Computed values

Formula	Space group	Case	Theory	Remark	Result
TaNb2N3	P-6m2, #187	ε_biaxial = +1.5%, strain plane (0001)	DFT (PBEsol)	-	a 2.975 angstrom; unit-cell edge length c 8.542 angstrom
CuZnO2	P-4m2, #115	Mn incorporated on the Zn sublattice, 1/8 substitution	DFT (PBE)	doubtful	unit-cell edge length c 4.805 angstrom; change in cell volume per atom 1.940 %